| Crystal | Symmetry | Method | Result |
|---|---|---|---|
| triclinic CaCd3C4O12 | P-1 | DFT-r2SCAN | mean separation ⟨d⟩ between cadmium and its 6 closest neighbors 2.315 Å |
| monoclinic CdGeSn4S3Se3 | P2/m | DFT-PBEsol | mean separation ⟨d⟩ between cadmium and its 6 closest neighbors 2.798 Å; mean separation ⟨d⟩ between germanium and its 6 closest neighbors 2.776 Å |
| Mg2CdZn3O6 | Pmmm | DFT-PBEsol | mean separation ⟨d⟩ between cadmium and its 6 closest neighbors 2.265 Å |
| monoclinic ordered Mg0.75Cd0.125Hg0.125F2 | C2/m | DFT-r2SCAN | mean separation ⟨d⟩ between cadmium and its 6 closest neighbors 2.225 Å; mean separation ⟨d⟩ between mercury and its 6 closest neighbors 2.288 Å |